{"formula": "tetragonal Ag₂CdSnTe₄", "sg": "I-4", "xc": "r²SCAN+rVV10", "formation energy [eV per atom]": -0.23}
{"formula": "monoclinic Li₂ZrO₃", "sg": "C2/c", "xc": "r2SCAN", "density [g/cm³]": 4.19, "energy above competing phases [meV/atom]": -18, "cohesive energy [eV/atom]": 5.85, "lab value": "density = 4150 kg/m³ (298 K, theoretical density)"}
{"formula": "tetragonal BaCuSeF", "sg": "P4/nmm", "xc": "r²SCAN+rVV10", "magnetic moment [μB per atom]": 0.00}
{"formula": "cubic Sr₂CoNbO₆", "sg": "Fm-3m", "xc": "r²SCAN+U", "magnetic moment [μB per atom]": 0.00}
{"formula": "MoMnAs2", "sg": "Pmn21", "xc": "r2SCAN", "calculated band gap [eV]": 0.00}
{"formula": "tetragonal HfTiSb", "sg": "I4/mmm", "case": "(110)-oriented surface", "xc": "r2SCAN", "surface energy [J/m²]": 1.44}
{"formula": "tetragonal ordered BaHf₀.₅Ti₀.₅O₃", "sg": "P4mm", "xc": "HSE06", "magnetic moment [μB per atom]": 0.00}
{"formula": "HfPd8", "sg": "I4/mmm", "xc": "r2SCAN", "density [g/cm³]": 12.40, "energy above competing phases [meV/atom]": -17, "cohesive energy [eV/atom]": 4.80, "states at Fermi level [per eV per atom]": 0.82}
{"formula": "CaC2-type BaO₂", "xc": "r²SCAN+U ΔSCF, scaled to measurement", "estimated energy of Ce³⁺'s lowest 4f-5d absorption [eV]": 3.02}
{"formula": "Er2HgS4", "sg": "Fd-3m", "xc": "r²SCAN+rVV10", "volume [Å³ per atom]": 24.6}
{"formula": "Sc4Mg3Cu", "sg": "Im-3m", "case": "(110) surface", "xc": "r2SCAN", "surface energy [J/m²]": 1.13}
{"formula": "monoclinic ZrSnO₄", "sg": "P2/c", "xc": "derived from HSE06, and from the study of doping limits (r²SCAN, against HSE06's band edges)", "span between the two doping limits [eV]": 3.48}
{"formula": "tetragonal BaPd₂Zn₂", "sg": "I4/mmm", "case": "(103)-oriented surface", "xc": "RPBE", "remark": "on (103)", "barrier to splitting gaseous O2 in RPBE [eV]": 0.00}
{"formula": "cubic MnAs₃", "sg": "Im-3", "xc": "r2SCAN", "largest atomic moment [μB]": 3.58, "magnetisation [T]": 0.00, "size of the spin polarisation at Fermi level [%]": 0.00, "lead of parallel spins over the best other order [meV per magnetic atom]": -20}
{"formula": "As2Te2Se", "sg": "R-3m", "case": "interstitial Cl", "xc": "the study of a defect (r²SCAN+rVV10, against HSE06's band edges)", "defect's formation energy in mid-gap, under the growth that favours it [eV]": 1.67, "interstitial's formation energy in mid-gap, from its element [eV]": 0.47}
{"formula": "chalcopyrite LiAlTe₂", "xc": "r2SCAN", "density [g/cm³]": 3.98, "energy above competing phases [meV/atom]": -57, "cohesive energy [eV/atom]": 3.28}